wurtzite AlN [P6<sub>3</sub>mc], substitutional silicon on the aluminum site next to substitutional zinc on the aluminum site, charge +1, spin 1/2, about C1 symmetry, nucleus: Al with 4 N at 1.86 to 1.92 Å, 1.9 Å from the atom with the most spin; PBEsol on HSE06 geometries; e²qQ/h of ²⁷Al -4.10 MHz; integrated spin magnetization in the atom's Voronoi volume 0.001 electrons
corundum (Al<sub>2</sub>O<sub>3</sub>), substitutional gallium on the aluminum site next to substitutional yttrium on the aluminum site, charge +1, spin 1/2, about C1 symmetry, nucleus: Al with 6 O at 1.84 to 1.98 Å, 1.87 Å from the atom with the most spin; PBEsol on HSE06 geometries; e²qQ/h of ²⁷Al -2.78 MHz; integrated spin magnetization in the atom's Voronoi volume -0.004 electrons